[r²SCAN+U] CoAlO3 in R32: calculated minimum direct energy gap = 2.89 eV
[r²SCAN+rVV10] MoSiO5 in P21: calculated minimum direct energy gap = 2.33 eV
[r²SCAN+U+rVV10] AlZrF7 in C2/m, without spin polarization: calculated minimum direct energy gap = 6.26 eV
[r²SCAN+U] HfTi2O5 in Cmcm: calculated minimum direct energy gap = 1.25 eV
[r²SCAN+U] Mg7MnV2O10 in C2/m: calculated minimum direct energy gap = 2.47 eV
[r²SCAN+rVV10] Si2CO2 in P21: calculated minimum direct energy gap = 2.52 eV
[HSE06] In2Tc2O7 in Fd-3m: calculated minimum direct energy gap = 1.74 eV
[r²SCAN+U] CoSnO3 in P63mc: calculated minimum direct energy gap = 0.13 eV